Computed values

The recoil ejection of HfCl from the surface of amorphous HfO2 with 6.7 OH per nm², then modified (added HCl: 0.8 per nm²) (kick along the outward normal to the group HfCl as a whole, which has 6 Hf-O bonds to the surface and whose Hf lies 3.26 Å below the highest atom, 1.19 nm² cell at 0 K) was studied in r²SCAN molecular dynamics (remark: not checked against measurements; may be off, as the trajectory didn't conserve energy well; it passes close to another atom; a weaker kick sends it skimming sideways, and might free it in the end; a learned potential made the glass; the threshold for a recoil of one of its atoms alone could be quite different), where its threshold recoil energy (at which the Hf leaves as HfClO(OH)) equals 19.9 eV.
Within r²SCAN molecular dynamics, the recoil ejection of Al from the surface of surface obtained by adding 4.4 Cl atoms per nm² to bare Al(110) (kick along the outward normal to Al, 7 Al-Al and 2 Al-Cl bonds to the surface, 2.12 Å below the highest atom, 0.90 nm² cell at 0 K) (remark: this method missed its lab check on differences between elements' cohesive energies; it probably has to squeeze past another atom) is found to have a threshold recoil energy of 9.89 eV and a ratio of the threshold recoil energy to the frozen-atom removal energy of 2.39.
Within r²SCAN molecular dynamics, the recoil ejection of Mo from the surface of surface obtained by adding 5.1 F atoms per nm² to bare Mo(100) (kick along the outward normal to Mo, 9 Mo-Mo and 1 Mo-F bonds to the surface, 1.48 Å below the highest atom, 0.79 nm² cell at 0 K) (remark: this method missed its lab check on differences between elements' cohesive energies; r2SCAN probably overstates the slab's magnetism; it probably has to squeeze past another atom) is found to have a threshold recoil energy of 6.91 eV and a ratio of the threshold recoil energy to the frozen-atom removal energy of 1.02.
Within r²SCAN molecular dynamics, the recoil ejection of H from the surface of initially bare Ge(100), with buckled dimers (p(2×2)), then modified (added HCl: 0.8 per nm²) (kick along the outward normal to the H atom, which has 1 H-Ge bond to the surface and lies 0.52 Å below the highest atom, 1.28 nm² cell at 0 K) (remark: this method missed its lab check on differences between elements' cohesive energies) is found to have a threshold recoil energy of 3.19 eV and a ratio of the threshold recoil energy to the frozen-atom removal energy of 1.02.
Within r²SCAN molecular dynamics, the recoil ejection of F from the surface of Si0.5Ge0.5(100)-(2×1), with one H on each dimer atom, then modified (added HF: 2.4 per nm²) (kick along the outward normal to the F atom, which has 1 F-Si bond to the surface and is outermost, 1.22 nm² cell at 0 K) (remark: not checked against measurements; may be off, as the trajectory didn't conserve energy well) is found to have a threshold recoil energy (at which the F leaves as F3Si) of 5.33 eV.
Within r²SCAN molecular dynamics, the recoil ejection of AlF from the surface of AlN(0001), with three F for every four top Al atoms (kick along the outward normal to the group AlF as a whole with ligands that it shared with its neighbours, which has 3 Al-N and 1 F-Al bonds to the surface and whose Al lies 1.81 Å below the highest atom, 1.00 nm² cell at 0 K) (remark: not checked against measurements; it passes close to another atom; the threshold for a recoil of one of its atoms alone could be quite different) is found to have a threshold recoil energy (at which the Al leaves as AlF2) of 13.3 eV.
Within r²SCAN molecular dynamics, the recoil ejection of F from the surface of initially bare diamond(100), with symmetric dimers (2×1), then modified (added F: 7.9 per nm²) (topmost F, bonded to 1 surface C atom, initial velocity along the outward normal, 1.01 nm² supercell, T = 0 K) (remark: this method missed its lab check on differences between elements' cohesive energies) is found to have a threshold recoil energy of 5.60 eV and a ratio of the threshold recoil energy to the frozen-atom removal energy of 1.12.
The recoil ejection of AlF from the surface of rearranged form of amorphous Al2O3 with F, then modified (O replaced by 2 F: 0.9 per nm²) (Al at z_top − 3.95 Å (z_top = highest atom), AlF kicked as one unit along the outward normal with its shared ligands, bonded to the surface via 3 Al-O, 1 Al-F and 1 F-Al, A = 1.11 nm², T = 0 K) was studied in r²SCAN molecular dynamics (remark: not checked against measurements; it probably has to squeeze past another atom; a weaker kick sends it skimming sideways, and might free it in the end; a learned potential made the glass; the threshold for a recoil of one of its atoms alone could be quite different), where its threshold recoil energy equals 27.1 eV and its ratio of the threshold recoil energy to the frozen-atom removal energy equals 1.91.
Within r²SCAN molecular dynamics, the recoil ejection of O from the surface of fluorinated bixbyite In₂O₃(111) bearing 3.4 F per nm² in bridging sites (PKA: O with 4 O–In bonds to the surface, depth from topmost atom: 1.83 Å, direction: outward normal, cell: 1.78 nm², temperature: 0 K) (remark: not checked against measurements) is found to have a threshold recoil energy of 7.97 eV and a ratio of the threshold recoil energy to the frozen-atom removal energy of 1.22.
The recoil ejection of CuO from the surface of surface obtained by adding 1.5 O atoms per nm² to bare Cu(111) (kick along the outward normal to the group CuO as a whole with ligands that it shared with its neighbours, which has 9 Cu-Cu and 2 O-Cu bonds to the surface and whose Cu lies 1.09 Å below the highest atom, 0.66 nm² cell at 0 K) was studied in r²SCAN molecular dynamics (remark: this method missed its lab check on differences between elements' cohesive energies; a weaker kick sends it skimming sideways, and might free it in the end; the threshold for a recoil of one of its atoms alone could be quite different), where its threshold recoil energy equals 7.60 eV and its ratio of the threshold recoil energy to the frozen-atom removal energy equals 1.20.
Within r²SCAN molecular dynamics, the recoil ejection of F from the surface of rearranged form of fluorinated wurtzite ZnO(10-10), with F (kick along the outward normal to the F atom, which has 3 F-Zn bonds to the surface and lies 1.93 Å below the highest atom, 1.34 nm² cell at 0 K) (remark: not checked against measurements) is found to have a threshold recoil energy of 7.05 eV and a ratio of the threshold recoil energy to the frozen-atom removal energy of 1.13.
The recoil ejection of Cl from the surface of H/Si(110) (initially one H atop each surface Si) with 3.2 × 10¹⁴ cm⁻² of added HCl (topmost Cl, bonded to 1 surface Si atom, initial velocity along the outward normal, 1.25 nm² supercell, T = 0 K) was studied in r²SCAN molecular dynamics (remark: this method missed its lab check on differences between elements' cohesive energies; may be off, as the trajectory didn't conserve energy well), where its threshold recoil energy (at which the Cl leaves as Cl2(SiH)) equals 5.30 eV.
Within r²SCAN molecular dynamics, the recoil ejection of Mg from the surface of bare MgO(100) modified by 2:1 F-for-O replacement (2.8/nm²) (Mg recoil perpendicular to and away from the surface, outermost site, 4 Mg–F surface bonds, cell area 1.41 nm², 0 K) (remark: not checked against measurements) is found to have a threshold recoil energy of 15.8 eV and a ratio of the threshold recoil energy to the frozen-atom removal energy of 1.12.
The recoil ejection of WH from the surface of surface obtained by adding 4.7 H atoms per nm² to bare W(110) (whole-group outward normal kick of WH (shared ligands counted), surface bonds 10 W-W + 1 W-H + 2 H-W, W depth 1.11 Å below the highest atom, 0.85 nm² cell at 0 K) was studied in r²SCAN molecular dynamics (remark: this method missed its lab check on differences between elements' cohesive energies; it probably has to squeeze past another atom), where its threshold recoil energy (at which the W leaves as W) equals 11.1 eV.
The recoil ejection of C from the surface of 4H-SiC(0001), with one H on each top Si atom (kick 50° from the outward normal at a random open azimuth to the C atom, which has 4 C-Si bonds to the surface and lies 2.10 Å below the highest atom, 0.98 nm² cell at 0 K) was studied in r²SCAN molecular dynamics (remark: not checked against measurements; it probably has to squeeze past another atom), where its threshold recoil energy equals 20.5 eV and its ratio of the threshold recoil energy to the frozen-atom removal energy equals 1.55.
The recoil ejection of Ti from the surface of initially bare TiN(100), then modified (N replaced by 3 Cl: 2.8 per nm²) (kick along the outward normal to the Ti atom, which has 1 Ti-N and 4 Ti-Cl bonds to the surface and lies 0.48 Å below the highest atom, 0.71 nm² cell at 0 K) was studied in r²SCAN molecular dynamics (remark: not checked against measurements; the free atom's calculated spin isn't the real one's), where its threshold recoil energy equals 9.52 eV and its ratio of the threshold recoil energy to the frozen-atom removal energy equals 0.97.